| Compound | Symmetry | Theory | Remark | ΔE_mix vs. C2/m K₂PdO₃ and C2/m K₂PdS₃ [meV atom⁻¹] |
|---|---|---|---|---|
| K₄Pd₂SO₅ | Cm, no. 8 | HSE06 | doubtful: the cell and its end members may not have kept one structure | 62.12 |